{"formula": "rutile SnO2", "case": "O-vacancy-assisted migration of O-site Cl, q = +3", "xc": "RPA+ on r2SCAN's orbitals", "remark": "this method missed its lab check", "ΔEm for three-dimensional migration [eV]": 1.85}